[RPBE] RuCoAl2 (P21), (001) surface, 4.7 Å film: N(E) within ~0.2 eV of EF = 1.137 states/eV per atom